Simulation summary

Task: estimate the r²SCAN result for ScAlSiO5 in P21/c.
Answer: energy relative to the most stable decomposition products 57 meV/atom and E_coh 6.65 eV atom⁻¹

Q: What does r²SCAN+rVV10 give for Au₂Sr₂SbAs in Pmmn?
A: The bulk modulus B is 61 GPa.

Task: estimate the r²SCAN+U result for SrY2NiO5 in Pnma.
Answer: theoretical electronic band gap 3.74 eV

Q: What does r²SCAN give for Sn₃UPm in Pmma?
A: The crystallographic density Dx is 8.86 g/cc, the energy relative to the most stable decomposition products is 3 meV/atom and the density of states at the Fermi level is 0.62 per eV per atom.

Task: estimate the r²SCAN result for Hf₂GeN₄ in Pbam.
Answer: volume 10.8 A^3/atom

Q: What does HSE give for Ca2Al2O5 in Ima2?
A: The theoretical direct band gap is 5.31 eV.

Task: estimate the r²SCAN result for CuWSi₂ in C2/m.
Answer: E_f -0.21 eV atom⁻¹

Task: estimate the r²SCAN+U result for MnF3 in Pm-3m.
Answer: crystallographic density Dx 3.29 g/cc, energy relative to the most stable decomposition products 23 meV/atom and density of states at the Fermi level 0.13 per eV per atom
Measurements on MnF3 (triclinic, distorted rhombohedral, P-1) find a density of 3.66 g/cm³ (powder, X-ray diffraction).

Task: estimate the HSE result for K₂SeI₆ in I4/m.
Answer: theoretical direct band gap 1.90 eV and theoretical Eg^SOC 1.62 eV

Task: estimate the r²SCAN+rVV10 result for RuGa₂O₆ in P4₂/mnm.
Answer: volume 10.1 A^3/atom

Task: estimate the r²SCAN+U result for V₄MgO₅ in C2/m.
Answer: theoretical direct band gap 2.28 eV

Q: What does r²SCAN+U give for AlFe₇Mn₂Ba₂O₁₆ in P2?
A: The crystallographic density Dx is 4.87 g/cc and the energy relative to the most stable decomposition products is 37 meV/atom.

Q: What does r²SCAN give for Ni₂CoGe₂ in Pnma?
A: The maximum on-site magnetic moment is 0.70 μ_B, the magnetisation μ0M is 0.04 T and the absolute value of the spin polarization at EF is 21 %.

Q: What does r²SCAN give for PbPdNd₂ in P2₁/c?
A: The volume is 27.7 A^3/atom.

Q: What does r²SCAN give for V₄CrMg₂Cu₂NaO₁₆ in C2/m?
A: The crystallographic density Dx is 4.09 g/cc, the energy relative to the most stable decomposition products is 71 meV/atom and the E_coh is 5.36 eV atom⁻¹.

Task: estimate the r²SCAN result for the (100) surface of Fe13Si2 in P-1.
Answer: surface energy per unit area 2.40 J/m^2

Task: estimate the r²SCAN+U result for BaFe4O7 in Pmmn.
Answer: E_f -1.94 eV atom⁻¹

Task: estimate the HSE result for RuTlO₄ in P2₁/c.
Answer: maximum on-site magnetic moment 1.44 μ_B, magnetisation μ0M 0.00 T and E(lowest non-FM order) − E(FM) -115 meV per magnetic atom

Q: What does r²SCAN give for GaPa₆Si in Fm-3m?
A: The volume is 22.3 A^3/atom.

Q: What does r²SCAN+rVV10 give for Sb4As2Te3 in P3m1?
A: The volume is 29.3 A^3/atom.

Task: estimate the SCAN result for B₄C in R-3m.
Answer: net spin moment 0.00 μB per atom

Task: estimate the r²SCAN result for Pt₇Pd in Fm-3m.
Answer: crystallographic density Dx 20.08 g/cc, energy relative to the most stable decomposition products -3 meV/atom and E_coh 5.50 eV atom⁻¹

Q: What does r²SCAN+U give for VO in C2/m?
A: The E_f is -2.10 eV atom⁻¹.
In experiments on VO (cubic, Fm-3m), the formation enthalpy is -432 kJ/mol.

Task: estimate the r²SCAN+U+rVV10 result for VSn₃O₅ in P4mm.
Answer: crystallographic density Dx 6.10 g/cc and energy relative to the most stable decomposition products 70 meV/atom

Q: What does r²SCAN give for TaTi₃C in C2/m?
A: The net spin moment is 0.00 μB per atom.

Task: estimate the r²SCAN result for Al₇Si₈ in P2/m (no spin).
Answer: volume 18.7 A^3/atom

Task: estimate the r²SCAN+rVV10 result for the (110) surface of cubic Cs3Sb in Fm-3m.
Answer: surface energy per unit area 0.29 J/m^2

Task: estimate the r²SCAN+rVV10 result for MgSO₃·5H₂O in P-1.
Answer: shear modulus 17 GPa and Young's modulus E 45 GPa

Task: estimate the r²SCAN result for AgPd₆V in Fm-3m.
Answer: net spin moment 0.21 μB per atom

Q: What does r²SCAN give for HfFeMnN₃ in Cm?
A: The crystallographic density Dx is 7.77 g/cc, the energy relative to the most stable decomposition products is 30 meV/atom and the E_coh is 5.70 eV atom⁻¹.

Q: What does r²SCAN give for Ti₃CeBa₂H₃O₆ in P6₃/mmc?
A: The E_f is -2.45 eV atom⁻¹.

Q: What does r²SCAN+U give for Mo₂VO₅ in Cc (remark: not an altermagnet, but too close in energy to one to be ranked)?
A: The degree of spin polarisation of a current flowing in the best direction is 0.00 %, the largest altermagnetic band splitting is 0.00 eV and the mean altermagnetic spin-splitting energy ⟨ΔE⟩ is 0.000 eV.